monoclinic LiFeBr₄ [No. 14]; r2SCAN+rVV10; reaction energy for loss of bromine as a solid: 0.59 eV per Br atom; mass of bromine liberated in step 1 relative to initial sample mass: 7.0 %
tetragonal RbTl₄Br₅ [No. 123]; rev-vdW-DF2; reaction energy for loss of bromine as a solid: 1.70 eV per Br atom
hexagonal Tl₃Hf₂Br₉ [No. 176]; rev-vdW-DF2 (remark: the crystal is unstable); reaction energy for loss of bromine as a solid: 1.68 eV per Br atom
monoclinic HfSeBr₂ [No. 12]; rev-vdW-DF2 (remark: the crystal is unstable); reaction energy for loss of bromine as a solid: 1.49 eV per Br atom
orthorhombic NH₄Br₃ [No. 62], species: Br N2; r2SCAN+D4; reaction energy for loss of bromine as a solid: 0.09 eV per Br atom; mass of bromine liberated in step 1 relative to initial sample mass: 62.0 %; energy cost of N₂ loss: 3.31 eV per molecule; mass loss as N₂ in the first decomposition step: 3.6 %
triclinic BiTe₂Br₄ [No. 2]; r2SCAN+rVV10 (remark: the crystal is unstable); reaction energy for loss of bromine as a solid: 0.42 eV per Br atom
vacancy-ordered double perovskite Cs2PdBr6 [Fm-3m]; optB86b-vdW; reaction energy for loss of bromine as a solid: 0.48 eV per Br atom
trigonal MgZr₂Br₆ [No. 164]; rev-vdW-DF2 (remark: the crystal is unstable); reaction energy for loss of bromine as a solid: 1.89 eV per Br atom